Calculated properties

compound, space group, system, theory, remark, result, measured
"Ga(CH₃)₃ + Si₂H₆ → Ga(SiH₃)(CH₃)₂ + SiH₃CH₃ (silylation, gas phase)", -, -, ωB97X-D3(BJ), -, Ga-C distance (reacting bond in the first reactant) 1.97 Å; Ga-C Mayer bond order (reacting bond in the first reactant) 1.03; Hirshfeld charge on the Ga in the first reactant 0.52 e; Si-Si distance (reacting bond in the second reactant) 2.33 Å; Si-Si Mayer bond order (reacting bond in the second reactant) 0.95; Hirshfeld charge on the Si at the reaction site in the second reactant 0.2 e, -
cubic diamond (carbon), -, "Sc at a substitutional site, charge -1, no free-carrier scattering, 1e20 defects/cm³", r²SCAN + T-matrix and Boltzmann transport, this method missed its lab check on dopants that give free carriers; may not be converged in the phonon mesh, lattice thermal conductivity at 200 K 650 W/(m K); lattice thermal conductivity at 400 K 424 W/(m K); lattice thermal conductivity at 600 K 381 W/(m K), -
"amorphous Si2N2O with 1.7 NH2, 3.4 OH and 3.4 NH per nm²", -, "C atom (in C5HF6O2, which has no bond to the surface; bonded to H and 2 C) of reacted hexafluoroacetylacetone (enol) (split into C5HF6O2 (with no bond to the surface) and H (on N)), coverage 0.85 per nm²", r²SCAN ΔSCF on r²SCAN+rVV10 geometries, "its lab check passed, but had no case like this; one small patch, and a learned potential made the glass; the surface is metastable, as it has a lower form; other products may be lower", "core-level C 1s binding energy (from the vacuum level of the adsorbate-free surface, calibrated to one measured line) 288.99 eV", -
hexagonal ruthenium(011̄4) slab, P6₃/mmc, "unreconstructed, vicinal to (0001)", r²SCAN+rVV10 on rescaled PBEsol geometries, not checked against measurements, work function 4.59 eV, "Ru (hexagonal close packed, P63/mmc): work function 4.71 eV"
solute O at the Σ9 (111)/(1̄1̄5) asymmetric grain boundary ([11̄0] tilt axis) in fcc copper, -, one solute atom per 1.00 nm², PBEsol, the same calculation in r2SCAN missed its lab check, segregation energy from an interstitial site in bulk Cu (negative if bound) (most stable site) -0.85 eV, -
"Cu_6 cluster on Ge(100)-(2×1) with H on both dimer atoms, one apiece", -, "lowest form found, unreacted with the surface", HSE06+D3(BJ)//r²SCAN+rVV10, "the same calculation in r2SCAN+rVV10 missed its lab check; a larger cell may hold a lower, longer shape; rests on an intact structure that is metastable against reacting with the surface; the program warned about an electronic state", binding energy per atom against free atoms (positive if bound) 2.34 eV; energy to split into adsorbed clusters of 4 and 2 atoms 1.21 eV, -
gaseous Ir(C2H4)2(HCOO), -, -, ωB97X-D3(BJ), -, dipole moment 0.61 D, -
"Si–Si scission by HF₂⁻(aq) at SiH-Si in a Si(111) cluster model (corner site, H-terminated Si10 cage)", -, "3 further explicit waters, etchant at 1 mol/L, associative path", r²SCAN-D4/SMD//B3LYP-D4, this method missed its lab check; a lower path may exist, "Gibbs energy barrier at 25 °C (largest rise from the reactants or any minimum reached first) 119.2 kJ/mol; log10 of the Eyring rate per bond in s⁻¹ (25 °C, 1 mol/L of etchant) -8.1", -